## Li3Mn3Ge2 (space group P-4m2, No. 115)
r2SCAN results
largest atomic moment: 3.90 μB
magnetisation: 0.00 T
size of the spin polarisation at Fermi level: 0.00 %
lead of parallel spins over the best other order: -124 meV per magnetic atom

## HoRhGe2 (space group Immm), (103) surface
r2SCAN results
surface energy: 1.24 J/m²